Computed values

## Ta3VC4 (space group C2/m)
GGA-PBE results
average DOS within approximately ±0.2 eV of the Fermi level: 0.427 states/eV per atom

## Ti-Ru-Bi compound TiRuBi (space group P-62m, hexagonal), at a pressure of 2 GPa
RPBE results
average DOS within approximately ±0.2 eV of the Fermi level: 0.946 states/eV per atom

## potassium copper fluoride (KCuF2) (space group P4/mmm, tetragonal)
optB88-vdW results
remark: doubtful
average DOS within approximately ±0.2 eV of the Fermi level: 0.229 states/eV per atom

## Nb2SiC (space group P4/mmm)
r²SCAN results
average DOS within approximately ±0.2 eV of the Fermi level: 0.496 states/eV per atom
average electron speed at the Fermi level: 6.080 10⁵ m/s
Voigt–Reuss–Hill shear modulus: 119.0 GPa
Hill Young's modulus EH: 299.1 GPa
stiffness matrix element C11: 362.9 GPa
stiffness matrix element C12: 173.4 GPa

## Pd-Au-Sn compound PdAuSn8 (space group C222, orthorhombic), +3% [010] uniaxial strain
r²SCAN results
average DOS within approximately ±0.2 eV of the Fermi level: 0.344 states/eV per atom

## Mg4PdZn (space group C2/m), +1% uniaxial strain along [010]
revTPSS results
average DOS within approximately ±0.2 eV of the Fermi level: 0.277 states/eV per atom

## As2CoSi2Zn (space group R3m, rhombohedral)
GGA-PBE results
average DOS within approximately ±0.2 eV of the Fermi level: 0.458 states/eV per atom

## Nb-Co-Ni compound NbCo2Ni (space group P4/mmm, tetragonal)
GGA-PBE results
average DOS within approximately ±0.2 eV of the Fermi level: 1.329 states/eV per atom
average electron speed at the Fermi level: 2.465 10⁵ m/s
spin polarization near the Fermi level: -51.07 %
largest atomic spin magnetic moment: 1.402 μ_B